Simulation summary

We ran DFT (PBE) on trigonal Ga₆AsN₅ (space group P31m, No. 157) (+1.6% biaxial strain in (0001), no Poisson relaxation) and found that its me* is 0.09 m_e.
When orthorhombic ordered Ge₀.₅Sn₀.₅O₂ (space group Pmn2₁, No. 31) is calculated with DFT-LDA, the heat of formation is -1.88 eV per atom.
We ran PBE0@PBE on monoclinic SnGeSi₂O₈ (space group Pm, No. 6) (+1.6% strain applied along the [001] axis) and found that its theoretical bandgap is 4.98 eV.
When L21 TiCo₂Sn (at 3 GPa) is calculated with DFT (PBEsol), the theoretical bandgap is 0.00 eV.